Calculated properties

HSE06 run on polar orthorhombic (Pca21) Hf0.25Zr0.75O2 with Sc on 6.25% of the cation sites and compensating vacancies on 1.56% of the O sites, 0 GPa, Zr23Hf7Sc2O63 quasirandom supercell, single configuration (remark: not checked against measurements) finished: isotropic aggregate bulk modulus, (K_V + K_R)/2 = 208 GPa, isotropic aggregate shear modulus, (G_V + G_R)/2 = 105 GPa
HSE06 run on Y-doped polar orthorhombic (Pca2_1) Hf0.5Zr0.5O2 with Y on 6.25% of cation sites, compensating vacancies on 1.56% and uncompensated vacancies on 1.56% of the O sites, 0 GPa, Hf15Zr15Y2O62 quasirandom supercell, single configuration (remark: not checked against measurements) finished: isotropic aggregate bulk modulus, (K_V + K_R)/2 = 205 GPa, isotropic aggregate shear modulus, (G_V + G_R)/2 = 101 GPa
r2SCAN+rVV10 run on polar orthorhombic (Pca21) Hf0.5Zr0.5O2 with Gd on 12.5% of the cation sites, Ti on 6.25% of the cation sites and compensating vacancies on 3.12% of the O sites, stress-free, one quasi-random Hf13Zr13Gd4Ti2O62 cell (remark: not checked against measurements; the polar phase is strongly distorted) finished: isotropic aggregate bulk modulus, (K_V + K_R)/2 = 209 GPa, isotropic aggregate shear modulus, (G_V + G_R)/2 = 91 GPa
r2SCAN+rVV10 run on monoclinic P21/c HfO2 with 6.25% cation-site La doping and 1.56% of O sites vacant for charge compensation, 0 GPa, Hf30La2O63 quasirandom supercell, single configuration (remark: not checked against measurements) finished: isotropic aggregate bulk modulus, (K_V + K_R)/2 = 167 GPa, isotropic aggregate shear modulus, (G_V + G_R)/2 = 96 GPa